Simulation summary

Ti-doped monoclinic ZrO₂ (P21/c) with 3.12% of cation sites substituted, zero pressure, one Zr₃₁TiO₆₄ SQS
functional: HSE06 on r2SCAN+rVV10 geometries
remark: not checked against measurements
energy difference from the polar Pca2_1 phase, E − E(Pca2_1): -63.1 meV per formula unit